First-principles data

Formula & Symmetry & Case & Functional & Remark & Result \\
\hline
Mg2Ga2Te5 & P-3m1 & - & r2SCAN+rVV10 and r2SCAN & - & polaronic hole mass 1.9 m_0 \\
Ba4PtP & P2/m & - & r2SCAN+rVV10 & - & electronic density of states at the Fermi level N(E$_{F}$) 0.44 per eV per atom; unrenormalised electronic heat capacity coefficient 6.24 mJ/(mol K²) \\
Sm$_{3}$CeN$_{4}$ & Cmmm & - & DFT-r2SCAN & - & formation energy -1.7 eV atom⁻¹ \\
CuGe$_{2}$P$_{3}$ & Imm2 & - & DFT-r2SCAN & - & F$_{vib}$(298 K) 8 meV per atom \\
C$_{11}$H$_{9}$AuCl$_{3}$N & P$\bar{1}$ & - & r2SCAN+rVV10 & - & Au quadrupolar coupling constant C$_{Q}$ (absolute value) 111 MHz; maximum gold nuclear quadrupole resonance (NQR) frequency 58.3 MHz \\
K3AgMn2Cl9 & P-3m1 & - & DFT-r2SCAN & - & Curie point 332 K; mean-field estimate of the ordering temperature 415 K; T$_{CW}$ 415 K; width of the magnon spectrum 72 meV; magnon stiffness constant D 342 meV Å²; exchange constant A 3.3 pJ/m \\
LaY2Ni9 & R-3m & - & r2SCAN+SOC & - & magnetic anisotropy constant K -0.22 MJ/m³; E$_{MCA}$ -0.027 meV per magnetic atom \\
magnetoplumbite-type Ga$_{12}$SrO$_{19}$ & - & free carriers (electrons) & r2SCAN+SOC & - & Seebeck coefficient α for a doping density of 1e+18/cm³ at 900 K -475 uV/K; Seebeck coefficient α for a doping density of 1e+19/cm³ at 900 K -280 uV/K; Seebeck coefficient α for a doping density of 1e+20/cm³ at 900 K -110 uV/K \\
Zn$_{2}$Ba$_{2}$Sb$_{2}$O & P6$_{3}$/mmc & - & r2SCAN+SOC & The undoped crystal's own electrons and holes change the coefficient by 10 μV/K or more up to 10¹⁹ per cm³ at 900 K, and the second set's often at heavier doping and lower temperature too. Those values hang on the gap, and on giving electrons and holes the same relaxation time. r2SCAN usually makes a gap too narrow. HSE06 gives these bands a gap of 0.85 eV & Seebeck coefficient at zero doping and 300 K with 1/τ(E) ∝ DOS(E) 945 uV/K \\
IrCuF$_{6}$ & P$\bar{1}$ & 193Ir Mössbauer spectroscopy & DFT-r2SCAN & - & Mössbauer quadrupole splitting of iridium -4.48 mm/s; V$_{zz}$(Ir) -28.6 ×10²¹ V/m²; asymmetry parameter η of the Ir EFG tensor 0.30 \\
Hg$_{5}$Se$_{4}$S & R3m & mobile holes (h⁺) & r2SCAN+SOC & The undoped crystal's own electrons and holes change the coefficient by 10 μV/K or more up to 10¹⁹ per cm³ at 300 K, up to 10²⁰ at 600 K and up to 10²⁰ at 900 K, and the second set's often at heavier doping and lower temperature too. Those values, of which some even have their sign reversed, hang on the overlap, and on giving electrons and holes the same relaxation time. r2SCAN can close a real gap & Seebeck coefficient α for a doping density of 1e+19/cm³ at 600 K -29 uV/K \\
Ga3AsTeSe2 & Cm & - & r2SCAN+rVV10 & - & root-mean-square displacement of Ga along one axis at 0 K 0.045 Å; root-mean-square displacement of As along one axis at 0 K 0.041 Å; root-mean-square displacement of Te along one axis at 0 K 0.039 Å; root-mean-square displacement of Se along one axis at 0 K 0.046 Å \\
RbCl$_{2}$F$_{8}$ & C2/m & - & DFT-r2SCAN & - & per-atom electron population of the occupied Rb(4p) states 6.0; normalized first moment of the occupied Rb 4p projected density of states about the VBM -7.79 eV; per-atom electron population of the occupied Cl(3p) states 3.2; normalized first moment of the occupied Cl 3p projected density of states about the VBM -5.44 eV; per-atom electron population of the occupied F(2p) states 5.4; normalized first moment of the occupied F 2p projected density of states about the VBM -2.86 eV \\
Ruddlesden–Popper SnCs$_{2}$I$_{2}$Cl$_{2}$ & - & - & HSE06+SOC & - & undoped thermopower at 900 K with ∇T along a 55 uV/K \\
V14MoRu & P4/mmm & - & DFT-r2SCAN & - & universal anisotropy factor A$_{U}$ 0.97 \\
AcRuOsSi2 & I-4m2 & 189Os Mössbauer spectrum & DFT-r2SCAN & - & Os Mössbauer isomer shift with respect to the ¹⁸⁹Ir source 0.10 mm/s; quadrupolar coupling constant at the Os nucleus 14.01 mm/s; V$_{zz}$(Os) 19.7 ×10²¹ V/m²; asymmetry parameter η of the Os EFG tensor 0.00 \\